First-principles data

Crystal & Symmetry & Case & Functional & Remark & Seebeck coefficient at 600 K and a carrier concentration of 1e+18 cm⁻³ [μV/K] & Seebeck coefficient at 600 K and a carrier concentration of 1e+19 cm⁻³ [μV/K] & Seebeck coefficient at 600 K and a carrier concentration of 1e+20 cm⁻³ [μV/K] & Seebeck coefficient at 600 K and a carrier concentration of 1e+21 cm⁻³ [μV/K] \\
\hline
AgPdAuF6 & P42nm & electrons & r2SCAN with spin–orbit coupling & The undoped crystal's own electrons and holes change the coefficient by 10 μV/K or more up to 10¹⁹ per cm³ at 600 K and up to 10²⁰ at 900 K, and the second set's often at heavier doping and lower temperature too. Those values hang on the gap, and on giving electrons and holes the same relaxation time. r2SCAN usually makes a gap too narrow. HSE06 gives these bands a gap of 1.04 eV & -359 & -394 & -298 & -116 \\
Pb2(HF2)(PF6)F2 & P-1 & holes & r2SCAN with spin–orbit coupling & - & 743 & 545 & 347 & 156 \\
SmMgTl & P-62m & holes & HSE06 & - & -23 & -22 & -18 & 48 \\
AgBi2ClS3 & P21/m & electrons & HSE06 with spin–orbit coupling & - & -528 & -334 & -171 & -56 \\